Computed values

r²SCAN+rVV10 shifted to the HSE06 gap predicts that K3CeY2S6 (space group C2/m) has a refractive index n for 589 nm light polarised normal to (001) of 1.98, a refractive index along the a axis at 589 nm of 2.08 and a refractive index n_b at 589 nm of 2.08.
r²SCAN+rVV10 shifted to the HSE06 gap predicts that RbMg2Cl5 (space group Cmcm) has a refractive index along the a axis at 589 nm of 1.72, a refractive index n_b at 589 nm of 1.71 and a c-axis refractive index at 589 nm of 1.72.
r²SCAN shifted to the HSE06 gap predicts that Li3NbO4 (space group P2/c) has a refractive index along the a axis at 589 nm of 2.00, a refractive index n_b at 589 nm of 2.00 and a refractive index n for 589 nm light polarised normal to (001) of 2.06.
r²SCAN+rVV10 shifted to the HSE06 gap predicts that C26H40P2 (space group P-1) has a n(589 nm) at 35° from the b axis of 1.63, a principal refractive index at 589 nm (axis inclined 13° to c) of 1.80 and a n(589 nm) at 56° from the b axis of 1.83.
r²SCAN shifted to the HSE06 gap gives Sr2CdZnO2Se2 (space group P3m1) an ordinary index n_o at 589 nm (E ⊥ c) of 2.35 and a c-axis refractive index at 589 nm of 2.19.
r²SCAN+rVV10 shifted to the HSE06 gap gives C18H12Cl2N2O (space group P-1) a n(589 nm) at 40° from the b axis of 1.62, a principal refractive index at 589 nm (19° from a) of 2.13 and a principal refractive index at 589 nm (axis inclined 42° to c) of 2.28.
r²SCAN+rVV10 shifted to the HSE06 gap gives Rb3TlW2S8 (space group P-3m1) an ordinary index n_o at 589 nm (E ⊥ c) of 2.69 and a c-axis refractive index at 589 nm of 2.59.
r²SCAN shifted to the HSE06 gap predicts that CaSiN2 (space group Pna2_1) has a refractive index along the a axis at 589 nm of 2.11, a refractive index n_b at 589 nm of 2.10 and a c-axis refractive index at 589 nm of 2.09.
r²SCAN shifted to the HSE06 gap predicts that Rb4Be3O5 (space group C2/c) has a refractive index n_b at 589 nm of 1.65, a principal refractive index at 589 nm (58° from a) of 1.66 and a principal refractive index at 589 nm (axis inclined 30° to c) of 1.67.
r²SCAN shifted to the HSE06 gap gives CaTcF6 (space group P312) an ordinary index n_o at 589 nm (E ⊥ c) of 1.54 and a c-axis refractive index at 589 nm of 1.56.
r²SCAN+rVV10 shifted to the HSE06 gap predicts that EuAl2Cl8 (space group P2/c) has a principal refractive index at 589 nm (4° from a) of 1.65, a RI at 589 nm (close to the ab-plane normal) of 1.66 and a refractive index n_b at 589 nm of 1.67.
r²SCAN+rVV10 shifted to the HSE06 gap gives Cs4NdPm3Se8 (space group R-3m) an ordinary index n_o at 589 nm (E ⊥ c) of 2.50 and a c-axis refractive index at 589 nm of 2.37.
r²SCAN shifted to the HSE06 gap+SOC predicts that Hf2Pd2AlBi (space group I-42d) has an ordinary index n_o at 589 nm (E ⊥ c) of 4.90 and a c-axis refractive index at 589 nm of 5.21.
r²SCAN shifted to the HSE06 gap gives Zn2SnSiAs4 (space group I-42m) an ordinary index n_o at 589 nm (E ⊥ c) of 3.53 and a c-axis refractive index at 589 nm of 3.95.
r²SCAN+rVV10 shifted to the HSE06 gap predicts that AgC2N2H4S (space group P-1) has a principal refractive index at 589 nm (axis inclined 16° to c) of 1.81, a n(589 nm, E nearly ⊥ ac) of 1.83 and a principal refractive index at 589 nm (27° from a) of 2.22.
r²SCAN shifted to the HSE06 gap gives NaInP2O7 (space group C2) a principal refractive index at 589 nm (axis inclined 27° to c) of 1.63, a principal refractive index at 589 nm (39° from a) of 1.65 and a refractive index n_b at 589 nm of 1.65.